{"compound": "gaseous RuHCl4I", "method": "PW6B95-D3(BJ)//ωB97X-V", "remark": "the singlet is spin-contaminated, so the true gap may be twice this; spin-contaminated; a species has a lower, rearranged form", "singlet–triplet gap (E_S − E_T) [kJ/mol]": 48.4}
{"compound": "SiO2(101) (α-cristobalite, 4.9 single silanols/nm²)", "system": "band of the antisymmetric C-H stretch of CH3 bonded to N (the lower in wavenumber of 2 such; one mode per cell) at the reacting site after the step O-HfCl3* + MeNH2 → O-HfCl2(NHMe)* + HCl (earlier: HfCl4 binds at O-H and loses Cl as HCl), cell area 1.6 nm²", "method": "DFT-PBEsol", "remark": "not checked against measurements; another conformer than in r2SCAN+rVV10; the product may have lower forms", "absolute IR intensity A per cell (E-field perpendicular to the surface) [km/mol]": 1.5}
{"compound": "aqueous cleavage of the Si-B bond of SiH2(OH)-BH3⁻ (a cluster model of boron-doped silicon) by water (helped by H3PO4)", "system": "direct mechanism with no adduct intermediate, 3 additional explicit waters, etchant concentration 1 mol/L", "method": "PBE0-D3(BJ)/SMD//B3LYP-D4", "remark": "this method missed its lab check", "ΔG‡ at 25 °C (maximum rise in G from the reactants or any prior minimum) [kJ/mol]": 64.7, "log10 of the pseudo-first-order Eyring rate constant per bond in s⁻¹ at 25 °C and 1 mol/L etchant": 1.5}
{"compound": "amorphous In-Ga oxide (In:Ga = 1:1)", "system": "Ga atom (bonded to 4 O at 1.85 to 1.90 Å) (the higher in coupling of 2 such), defect-free, quenched sample 7", "method": "r²SCAN with semicore states", "remark": "such values missed their lab check; a learned potential made the glass", "⁷¹Ga quadrupole coupling constant (C_Q) [MHz]": 16.9}
{"compound": "clean aluminum (111) surface", "system": "ordered monolayer of the sulfonic acid C12H26O3S (R-SO3H → RSO3* + ½ H2, R = dodecyl), surface density 4.84 molecules per nm², 1 in each cell", "method": "BEEF-vdW on rev-vdW-DF2 geometries", "remark": "not checked against measurements", "Φ_bare [eV]": 4.32}
{"compound": "anatase TiO2", "space_group": "I41/amd", "system": "Al on Ti's site next to Y on Ti's site, charge -2, atom: O with 1 Ti at 1.82 Å, 1 Al at 1.85 Å and 1 Y at 2.10 Å, 1.9 Å from the defect", "method": "HSE06 ΔSCF on r²SCAN geometries", "remark": "such values missed their lab check", "O 1s BE shift vs. pristine crystal [eV]": -0.38}
{"compound": "o-HfO2", "space_group": "Pca21, #29", "system": "Zr_Hf-O_i complex, charge +1, spin 1/2, about C1 symmetry, nucleus: O with 3 Hf at 2.06 to 2.15 Å, 2.54 Å from the atom with the most spin", "method": "DFT-HSE06", "remark": "this charge is never the stable one; the electron may be partly the host's own", "a_iso(¹⁷O) [MHz]": -8.49, "axial component of the ¹⁷O hyperfine tensor, (A∥ − A_iso)/2 [MHz]": -6.28, "¹⁷O nuclear quadrupole coupling e²Qq/h [MHz]": 2.48, "quadrupolar asymmetry parameter η_Q": 0.30, "spin density integrated over the atom's Voronoi cell [electrons]": 0.035, "spin-up minus spin-down s occupation in the atom's PAW sphere [electrons]": 0.001}
{"compound": "zircon-type ZrSiO4", "system": "N_O-N_O complex, charge -1, spin 1/2, about C1 symmetry, nucleus: Si with 3 O at 1.62 to 1.63 Å and 1 N at 1.71 Å, 1.71 Å from the atom with the most spin", "method": "r²SCAN on HSE06 geometries", "remark": "this charge is never the stable one; the isotropic part lacks core polarization", "isotropic hyperfine interaction with the ²⁹Si nucleus [MHz]": 31.4, "b(²⁹Si) (A∥ = a + 2b) [MHz]": 0.94}
{"compound": "hydrogen outdiffusion at the molybdenum (111) surface", "system": "9.7 H/nm² adlayer (5 per cell), initial state: weakest-bound atom at its most stable site up to 2.15 Å deep, final state: at its most stable surface site, others adsorbed throughout", "method": "r²SCAN+rVV10 on rescaled rev-vdW-DF2 geometries", "remark": "not checked against measurements", "overall barrier height excluding zero-point energy [eV]": 0.30}
{"compound": "HfF4(100) slab", "system": "ligand transfer F* + SiCl2(CH3)2 → Cl* + SiFCl(CH3)2, which hands Cl to a top Hf atom (originally bonded to 6 F), 1.52 nm² surface cell", "method": "HSE06-D3(BJ)//r²SCAN+rVV10", "remark": "not checked against measurements", "lowest bound-state energy found, referenced to the separated reactants [eV]": -1.30, "ΔE_rxn from the most strongly bound state found to the separated products [eV]": 1.08}
{"compound": "a-GaZnO (Ga:Zn = 2:1)", "system": "Ga atom (neighbours O at 1.91, 1.92, 2.11 and 2.17 Å; H at 1.54 Å; nearest metal Ga at 2.83 Å; 1.54 Å from the defect) at an O vacancy with one H 2.6 Å away (charge -1; as H on metal; the missing O was bonded to 3 Ga; the metals nearest to the vacant site are Ga at 1.4 Å, Ga at 1.6 Å, Ga at 2.2 Å, Ga at 3.4 Å and Zn at 3.4 Å)", "method": "HSE06 ΔSCF on r²SCAN geometries", "remark": "not checked against measurements; a learned potential made the glass; metals trap two of the electrons; without the cell's charged background, about 0.2 eV higher per unit of positive charge", "E_B(Ga 2p) − ⟨E_B(Ga 2p, defect-free film)⟩ [eV]": 0.00}
{"compound": "SiH3CH3(ads) → SiH2CH3(ads) + H(ads) on Si-terminated PtSi(011), axes b < a < c, at an Si precoverage of 15.8 nm⁻²", "system": "surface cell area 1.58 nm²", "method": "harmonic transition-state theory on r²SCAN+rVV10//rev-vdW-DF2", "remark": "the same calculation in rev-vdW-DF2 missed its lab check on clean surfaces' barriers; the surface itself rearranges; the search may have missed a lower arrangement of the layer", "decadic logarithm of the forward rate coefficient in s⁻¹ at 200 °C": 5.0, "decadic logarithm of the forward rate coefficient in s⁻¹ at 300 °C": 6.2, "decadic logarithm of the forward rate coefficient in s⁻¹ at 400 °C": 7.0, "common logarithm of the reaction probability per molecule striking the surface from the gas at 300 °C": -6.0}
{"compound": "solid C6H18Cl2NSbSi2 (SMILES C[Si](C)(C)[N]([Sb]([Cl])[Cl])[Si](C)(C)C)", "system": "molecular solid crystallizing in P-1, primitive cell containing 4 formula units", "method": "rev-vdW-DF2", "mean Sb-Cl bond length [Å]": 2.467, "mean Sb-N bond length [Å]": 2.024, "mean Si-N bond length [Å]": 1.784, "mean Si-C bond length [Å]": 1.880, "closest intermolecular Sb···Cl contact [Å]": 3.20, "closest intermolecular Cl···H contact [Å]": 2.59}
{"compound": "orthorhombic Hf0.5Zr0.5O2(100) on amorphous Al2O3", "system": "Al atom (bonded to 5 O at 1.79 to 1.86 Å; 2.4 Å from the defect's centre; 0.8 Å into the amorphous Al2O3 from the interface) at an O vacancy (charge +2; at the interface) in a stack", "method": "PBEsol ΔSCF on HSE06 geometries", "remark": "atoms' shifts narrowly missed their lab check; one small model of the interface; the alloy is an ordered stand-in; the frozen core made Al's shifts 12% off in test molecules", "ΔBE (Al 2p, same atom, with defect minus without) [eV]": 0.58, "Al 2p chemical shift due to initial-state effects, relative to the same atom in the defect-free system [eV]": 0.55, "Al 2p chemical shift due to final-state effects, relative to the same atom in the defect-free system [eV]": 0.03}
{"compound": "amorphous Ta3N5", "system": "one Ar atom, at one cell's bottleneck, in a ring of 5 Ta and 5 N atoms, centred 1.58 Å from the nearest atom of the undisturbed glass, closest contact Ar to N 2.49 Å, at the transition state", "method": "r²SCAN+rVV10", "remark": "a learned potential made the glass; bonds of the glass change; a lower path may be missing", "largest harmonic wavenumber of the guest species with the host immobilized [1/cm]": 310, "harmonic wavenumber ν̃ of the 2nd highest guest mode in a rigid glass matrix [1/cm]": 240}
{"compound": "Si(111), with one Cl on each top Si atom", "system": "O atom (bonded to 2 Si of the surface; one of 2 alike) of reacted RuO4 (split into ClO2Ru (with Cl from the slab, on Si) and 2 × O (on Si)), coverage 0.87 per nm²", "method": "r²SCAN on r²SCAN+rVV10 geometries", "remark": "other products may be lower", "net Bader charge of the oxygen atom in the ground state [e]": -1.61, "QTAIM charge of O in the presence of the core hole, including the hole's charge [e]": -0.95, "Bader electron gain ΔN of the adsorbate in response to core ionization (overestimates the transferred charge)": 0.32, "range of initial-state O 1s core-level shifts among like atoms (max − min) [eV]": 0.20}
{"compound": "beta-Ga2O3", "system": "Al_Ga-V_O complex, 6 O around the Ga site (mean 2.00 Å) and 3 Ga around the O site (mean 1.87 Å), M = 1 μ_B for charge +1, 0 μ_B for charge 0, charge +1 in its metastable form", "method": "DD-r²SCAN", "remark": "one charge is never the lowest (negative U); the pair isn't bound at some charges; from an extrapolated curve; such barriers missed their lab check, and real ones can be far lower", "classical thermal barrier for electron capture from the 1D configuration-coordinate model, starting charge state +1 [eV]": 0.27}
{"compound": "clean p(2×2)-reconstructed Si0.5Ge0.5(100) surface with asymmetric dimers", "system": "surface Si atom (bonded to Si and 2 Ge, and to O of the adsorbate; 0.5 Å below the adsorbate-free surface's top heavy atom) beside intact adsorbed O3, areal coverage of 0.82 per square nanometer", "method": "r²SCAN+rVV10", "remark": "one random arrangement of the alloy; at best metastable, as a reacted form is lower", "internuclear distance of the silicon-silicon bond [Å]": 2.36, "d_min(Si–Ge) [Å]": 2.40, "length of the longest silicon–germanium bond [Å]": 2.42, "r(Si_surf–O_ads) [Å]": 1.69}
{"compound": "AlH2(Me-amd)(ads) on Ni(111)", "system": "Me-amd: N,N'-dimethylacetamidinate", "method": "detailed balance with unit sticking on optB88-vdW//rev-vdW-DF2", "remark": "the same calculation in rev-vdW-DF2 missed its lab check on binding energies; some starts fell apart, so it may be short-lived", "log10 of the desorption rate constant in s⁻¹ at 200 °C": -2.2, "log10 of the desorption rate constant in s⁻¹ at 300 °C": 1.6}
{"compound": "an interstitial O2 molecule in amorphous Ga-Zn oxide (Ga:Zn = 1:1)", "system": "at a site beside a void where it rests at charge 0 as a triplet O2 molecule, with O bonded to Zn at 2.36 Å, and O bonded to no metal", "method": "DFT-HSE06", "remark": "a learned potential made the glass; not checked against measurements, and a related check on crystals missed; one site in one model", "U_eff [eV]": 0.26}
{"compound": "hydroxylated α-Al2O3(0001), with 15.3 bridging OH per nm²", "system": "reaction O-GaMe2* + H2O → O-GaMe(OH)* + CH4 (co-reactant's ligand exchange; following O-H* + GaMe3 → O-GaMe2* + CH4; the grafted Ga is bonded to one O and one OH of the surface), 1.37 nm² supercell", "method": "r²SCAN+rVV10", "length of the newly formed Ga–O bond in the product [Å]": 1.83}
{"compound": "dissociation of adsorbed N2H4 into adsorbed NH2NH and H on Ir(211) at an EtCp precoverage of 1.6 nm⁻²", "system": "surface cell area 1.82 nm²", "method": "harmonic transition-state theory on optB88-vdW//rev-vdW-DF2", "remark": "the same calculation in rev-vdW-DF2 missed its lab check on clean surfaces' barriers", "decadic logarithm of the forward rate coefficient in s⁻¹ at 200 °C": 8.3, "decadic logarithm of the forward rate coefficient in s⁻¹ at 300 °C": 9.1, "decadic logarithm of the forward rate coefficient in s⁻¹ at 400 °C": 9.6, "log10 k_b (s⁻¹ per site, unit coverages) at 300 °C": 1.6}
{"compound": "Cl-doped cubic SrTiO3 (Pm-3m) with 2.08% of the O sites substituted (1.0×10²¹ cm⁻³)", "system": "neutral dopants in a periodic supercell, undoped r2SCAN lattice parameters, without SOC", "method": "HSE06 on r²SCAN geometries", "remark": "this method missed its lab check; forms that distort the whole host were lower", "height of the Fermi level above the valence band top [eV]": 3.565, "electron effective mass from the plasma frequency [m_e]": 0.690, "unscreened free-carrier plasma energy [eV]": 1.45}
{"compound": "reaction Hf(CH3O)(MeCp)2(CH3)* → Hf(CH3O)(MeCp)2(CH2)* + H* on Si-terminated HfSi(210) (axes b < c < a)", "method": "RPBE//rev-vdW-DF2", "remark": "this method puts whole depositions too far uphill", "energy of reaction with all species adsorbed separately [eV]": -0.04}
{"compound": "short-circuited Ir/o-Hf0.5Zr0.5O2/Ir heterostructure (polar Pca2_1 phase, all layers (111)-oriented)", "system": "6 cation planes thick, ordered alloy, fcc Ir strained to fit the film, abrupt single-domain model, polarization counted from cubic fluorite, polarized from bottom to top, with one O vacancy in the outermost layer at the top interface, one per 45 Å², neutral cell", "method": "r²SCAN+rVV10", "remark": "not checked against measurements", "VFE (uncorrected, relative to O2 at 0 K) [eV]": 3.41, "number of electrons donated by the defect to the bottom electrode's own atoms (Bader analysis)": -0.01, "electron donation from the defect to the top electrode (TE) atoms by Bader partitioning": 0.92}
{"compound": "H_i in a-In-Ga-Zn-O (In:Ga:Zn = 2:1:1)", "system": "sample average", "method": "HISS + transition-state theory with r²SCAN prefactors", "remark": "a learned potential made the glass; the activation energy is too high, to judge by measurements", "common logarithm of the defect's diffusion coefficient in cm² s⁻¹, charge state +1, 100 °C": -19.4, "common logarithm of the defect's diffusion coefficient in cm² s⁻¹, charge state +1, 200 °C": -15.5}
{"compound": "amorphous indium gallium zinc oxide with an atomic ratio of In:Ga:Zn = 3:1:2", "system": "O atom (bonded to 1 In and 2 Ga; 2.75 Å from the defect) at an O vacancy holding two H (charge 0; as two H on metals; the missing O was bonded to 4 In; nearest metals In at 2.1 Å, In at 2.2 Å, In at 2.5 Å, In at 2.5 Å and Ga at 3.6 Å)", "method": "DFT-r2SCAN", "remark": "not checked against measurements; a learned potential made the glass; with the core hole its sign may differ", "O 1s BE shift (initial state only) vs. mean O BE of the defect-free film [eV]": 0.48, "initial-state chemical shift of the O 1s XPS binding energy from the same atom's defect-free value [eV]": 0.36}
{"compound": "Ru", "space_group": "P63/mmc, #194", "system": "Ar randomly substituted for Ru, N_defects/N_sites = 3.1/100", "method": "DFT-PBEsol", "minimum interatomic distance r_min for Ar-Ar pairs [Å]": 2.52, "smallest separation between any argon atom and its nearest ruthenium neighbour [Å]": 2.43, "minimum interatomic distance r_min for Ru-Ru pairs [Å]": 2.47}
{"compound": "4H-SiC", "system": "Ti_Si-V_C complex, 4H host, complex of charge -2 spanning the C site (4 Si atoms 1.88–1.90 Å away) and the Si site (4 C atoms 1.88–1.89 Å away)", "method": "DFT-r2SCAN", "average Bader charge of 2 C atoms 3.6 Å from the defect center [e]": -2.70}
{"compound": "amorphous In-Ga-Zn oxide (In:Ga:Zn = 1:4:1)", "system": "In atom (bonded to 6 O; 3.95 Å from the defect) at an O vacancy with one H 3.1 Å away (charge -1; as H on metal; the missing O was bonded to 3 Ga; the metals nearest to the vacant site are Ga at 1.6 Å, Ga at 2.3 Å, Ga at 2.6 Å, Ga at 3.0 Å and Zn at 3.2 Å)", "method": "DFT-r2SCAN", "remark": "not checked against measurements; a learned potential made the glass; it may ionize in a larger cell; metals trap two of the electrons, and in HSE06 such forms are almost never as stable as charge +1; includes a lasting rearrangement of the glass; without the cell's charged background, about 0.2 eV higher per unit of positive charge; with the core hole its sign may differ", "In 1s BE shift (initial state only) vs. mean In BE of the defect-free film [eV]": 0.46, "initial-state chemical shift of the In 1s XPS binding energy from the same atom's defect-free value [eV]": -0.04}
{"compound": "initially bare wurtzite ZnO(10-10), after replacing 1.5 O per nm² by 2 Br each", "system": "1.34 nm² cell", "method": "r²SCAN+rVV10", "remark": "a rebuilt layer, which a real surface needn't reach", "mean Bader charge of added Br bonded to 3 Zn [e]": -0.53, "mean Br-Zn bond length for added Br bonded to 3 Zn [Å]": 2.576}
{"compound": "cubic BAs", "space_group": "F-43m", "system": "Bi on B's site, net spin 0 μB at charge +2 and 1 μB at charge +1", "method": "DD-r²SCAN", "ΔQ (+2/+1) [amu^½ Å]": 0.80, "ΔR_max between charge states +2 and +1 [Å]": 0.04}